DFT results

At the GGA-PBE level, alpha-quartz SiO2 in P3221 (+1% uniaxial strain along [1-100]) shows a strain energy Es of 0.301 meV per atom and a σ_uniaxial (tensile > 0) of 0.787 GPa.
According to PET-OMat-S (machine-learned potential), A15 trivanadium silicide (ε_biax = -3% in the (111) plane, all other strains zero) has a strain energy Es of 33.12 meV per atom and an average in-plane stress (σxx + σyy)/2 (tensile > 0) of -14.78 GPa.
At the GGA-PBEsol level, K₃TaNb₂O₉ in Cmmm (uniaxial [010] strain of -1%) shows a strain energy Es of 1.180 meV per atom and a σ_uniaxial (tensile > 0) of -2.772 GPa.
At the PET-OMAD-S+D3(BJ) (machine-learned potential) level, aluminium nitride in F4̄3m ((001) biaxial strain, ε = +1.6%) shows a strain energy Es of 4.347 meV per atom and an average in-plane stress (σxx + σyy)/2 (tensile > 0) of 4.103 GPa.
According to r²SCAN, ordered W₀.₅Mo₀.₅O₃ in Fm3̄m ((001) biaxial strain, ε = -1.2%) has a strain energy Es of 8.515 meV per atom and an average in-plane stress (σxx + σyy)/2 (tensile > 0) of -8.438 GPa.
According to MACE-MPA-0 (machine-learned potential), rutile TiO2 in P42/mnm (+1% uniaxial strain along [001]) has a strain energy Es of 1.123 meV per atom and a σ_uniaxial (tensile > 0) of 3.361 GPa.
At the SevenNet-l3i5 (machine-learned potential) level, ordered K₀.₅Rb₁.₅NiO₂ in Amm2 ((001) biaxial strain, ε = +2.4%) shows a strain energy Es of 3.426 meV per atom and an average in-plane stress (σxx + σyy)/2 (tensile > 0) of 0.952 GPa.
At the GGA-PBEsol level, Co4GeSi3 in R3 (-2.4% biaxial strain in the (10-10) plane) shows a strain energy Es of 17.71 meV per atom and an average in-plane stress (σxx + σyy)/2 (tensile > 0) of -10.92 GPa.
According to SevenNet-l3i5 (machine-learned potential), a sheet of MoS2 (+1.5% uniaxial strain in its plane, at right angles to a shortest lattice vector, other dimensions held) has a strain energy Es of 2.275 meV per atom and a 2D uniaxial stress σ (positive in tension) of 1.637 N/m.
At the PET-MAD-S 1.6 (machine-learned potential) level, Ti₃MoSi₃Ge in Pm (uniaxial [100] strain of -1%) shows a strain energy Es of 0.234 meV per atom and a σ_uniaxial (tensile > 0) of -0.707 GPa.
At the SevenNet-l3i5 (machine-learned potential) level, TiMoSi4 in Amm2 (-1.2% biaxial strain in the (100) plane) shows a strain energy Es of 1.609 meV per atom and an average in-plane stress (σxx + σyy)/2 (tensile > 0) of -1.478 GPa.
According to PET-OMat-S (machine-learned potential), Hf₆ZrN₇ in C2/m (ε_biax = +2.4% in the (001) plane, all other strains zero) has a strain energy Es of 23.41 meV per atom and an average in-plane stress (σxx + σyy)/2 (tensile > 0) of 12.57 GPa.
At the GGA-PBE level, ordered In₀.₅Ga₁.₅O₃ in Cm (+2.4% strain along the [001] axis, no transverse cell relaxation) shows a strain energy Es of 5.234 meV per atom and a σ_uniaxial (tensile > 0) of 6.164 GPa.
At the rigid-ion Morse (force field) level, ordered Ge₀.₅Si₀.₅O₂ in P2₁/c (+1% strain along the [100] axis, no transverse cell relaxation) shows a strain energy Es of 1.351 meV per atom and a σ_uniaxial (tensile > 0) of 4.682 GPa.
At the GGA-PBEsol level, RuCo₃Si₈ in Cmmm (ε_biax = -2.25% in the (001) plane, all other strains zero) (remark: doubtful) shows a strain energy Es of 18.98 meV per atom.
At the GGA-PBEsol level, HfSiO4 in P2 (+1.5% shear strain between [001] and [010]) shows a strain energy Es of 0.139 meV per atom and a τ_shear of 0.185 GPa.